DFT results

* Cr-substituted polar orthorhombic ZrO₂ with Cr on 6.25% of cation sites and 1.56% of the O sites vacant to compensate it, stress-free, one quasi-random Zr30Cr2O63 cell, lowest unconstrained path found for polarization reversal in 32 formula units: r2SCAN+rVV10 (remark: not checked against measurements; the saddle is unconfirmed) energy barrier for polarization reversal 27.8 meV per formula unit
* gaseous BBr3(thf), name: tribromo(tetrahydrofuran)boron: ωB97M-V without VV10//ωB97X-D3(BJ) dipole moment μ 7.31 D
* wet-etch step in which HCl in water breaks the Ga-O bond of the Ga₂O₃ cluster model Ga(OH)F(H₂O)-OGa(OH)₂(H₂O), 3 further explicit waters, etchant at 1 mol/L, its parts already together, a path on which the metal first binds the new group: ωB97M-V/C-PCM//B3LYP-D4 (remark: this method missed its lab check; includes the metal's uptake of water; the metal may hold too few waters; forms with a further bridge, which can be much lower, were left out) Gibbs free energy of the reactant complex relative to the separated reactants at 25 °C -47.7 kJ mol⁻¹, ΔG of TS1 for Ga-Cl bond formation at 25 °C with respect to the separate reactants -15.6 kJ mol⁻¹, ΔG of the intermediate vs. separated reactants (bond intact, new ligand other than H2O on the metal, 25 °C) -59.5 kJ mol⁻¹, ΔG_TS2 relative to the free reactants (Ga-O breaking, T = 25 °C) -23.8 kJ mol⁻¹, product-complex free energy at 25 °C, referenced to the free reactants -39.3 kJ mol⁻¹
* electron-impact fragmentation of SiHBr₂I gas into the cation SiHBr₂⁺ and the atomic anion I⁻: r2SCAN-D4//ωB97X-D3(BJ) (remark: not checked against measurements) minimum energy thermochemically required for the reaction at 0 K 7.70 eV
* In-Ga-Zn oxide (amorphous, 10:1:1 metal atomic ratio), O atom (bonded to 4 In; 3.11 Å from the defect) at an O vacancy (charge 0; the missing O was bonded to 3 In; nearest metals In at 1.3 Å, In at 1.9 Å, In at 2.5 Å, In at 3.6 Å and In at 3.6 Å): HSE06 on r2SCAN geometries (remark: such values missed their lab check; a learned potential made the glass; includes a lasting rearrangement of the glass) electric quadrupole coupling constant C_Q of the O-17 nucleus 2.14 MHz
* bare Cu(111), bis(ethylcyclopentadienyl)ruthenium adsorbed on a full inhibitor layer of butylphosphonic acid (bound by BuPO3H2 → PC4H10O3* + ½ H2; 5.4 per nm²), 1.48 nm² cell, gas at 10 Pa: transition-state theory on rev-vdW-DF2//r2SCAN+rVV10 (remark: not checked against measurements; with estimated vibrations) log10 θeq of the intact molecule at 250 °C, neglecting reactions -10.2
* gaseous AlBrI, name: bromoiodoaluminium: PBE0-D3(BJ)//ωB97X-D3(BJ) adiabatic ionization energy 7.45 eV
* a-InGaZnO₄ (cooling rate 3 K/ps), Ga atom (bonded to 6 O; 3.91 Å from the defect) at an O vacancy (charge +2; the missing O was bonded to 1 In, 1 Ga and 1 Zn; nearest metals Ga at 2.2 Å, In at 2.3 Å, Zn at 2.3 Å, Zn at 2.7 Å and Zn at 3.2 Å): r2SCAN (remark: such values missed their lab check; a learned potential made the glass) ⁷¹Ga quadrupolar coupling constant C_Q 8.9 MHz, quadrupolar asymmetry parameter ηQ 0.75
* amorphous Hf2Si2O5N2, reaction Hf-N + NH3 → Hf-NH2 + H-N of one molecule with one Hf-N bond, at one 2.33 Å bond picked as typical, with the attacked Hf bonded to 6 O and 1 N, and the leaving N to 1 Si and 3 Hf at angles of 90°, 101° and 114° to the bond: PBE0-D3(BJ) on r2SCAN+rVV10 geometries (remark: the same calculation in r2SCAN+rVV10 missed its lab check on reaction energies; a learned potential made the glass; other bonds change too; the search is unsure in glasses with a metal; includes a lasting rearrangement of the glass) E(product) − E(empty glass) − E(free molecule) 0.08 eV
* Rh_5/TiN(100) (clean surface), unreacted with the surface: r2SCAN+rVV10 (remark: this method missed its lab check) energy of the heaped or upright form less the flat-lying form -0.85 eV
* the reaction MoO* → Mo* + O* on Mo(110): rev-vdW-DF2 Mo–O distance in the transition state, breaking bond 3.46 Å, magnitude of the imaginary frequency at the transition state in the rigid-slab approximation 36 cm^-1, net adsorbate charge at the transition state from Bader analysis -1.12 e, E_ZPE(TS) − E_ZPE(IS) 0.00 eV
* Hf(HBr)NBr₃ adsorbed on the Hf/N-terminated HfN(100) surface: rev-vdW-DF2 (remark: this method missed its lab check; the program warned about an electronic state) formation energy (reference phases: Hf(s), HBr(g), NH₃(g), H₂(g)) -8.83 eV